Simulation summary

Ni5Cu (P-6m2) by r²SCAN → theoretical energy gap 0.00 eV
La₂PdZnO₆ (lanthanum palladium zinc oxide) (R3̄, No. 148) by WC → cell volume per atom 12.3 Å³/atom
CaBiSeS (R3m, No. 160) by GGA-PBEsol → ΔEf -0.97 eV/atom
Nb3B4 (Immm) by WC → density of electronic states g(E) within roughly 0.2 eV on either side of the Fermi level 0.295 states/eV per atom
TiNb₃C₄ (titanium niobium carbide) (Pmm2, No. 25) by PET-OMat-S (machine-learned potential) (remark: without LO-TO splitting) → highest phonon wavenumber at q = 0 (without LO–TO splitting) 580 1/cm
carbon dioxide (CO₂) (P4₂/mnm, No. 136) by optPBE-vdW (remark: doubtful) → reciprocal of the direction-averaged inverse hole effective mass 2.820 m0
copper(I) hexafluoroantimonate (CuSbF₆) (P3̄1c, No. 163) by MS0 (remark: doubtful: it includes the strain energy of another functional's geometry) → ΔEf -1.96 eV/atom
CsCuSe (cesium copper selenide) (P6₃/mmc, No. 194), on the lattice of TlCuSe by QSGW → theoretical energy gap 2.39 eV
HfRuRhIn intermetallic (P4̄3m, No. 215), +3% biaxial strain in the (111) plane by GGA-PBEsol → strain energy per atom 32.63 meV per atom, half-trace of the in-plane stress tensor (compression negative) 10.37 GPa
Cu2Sc2Se2TeS (P1), on the lattice of Cu2Al2Se2TeS by GGA-PBEsol → reciprocal of the direction-averaged inverse hole effective mass 0.981 m0
Ca2CoZnO2S2 (P3m1) by HSE → max. atomic spin moment ms 2.573 μB, median of the optical transition energies 8.374 eV
Mn₃FeZn₂Al₂ intermetallic (Fmmm, No. 69) by HSE (remark: doubtful) → ΔEf -0.10 eV/atom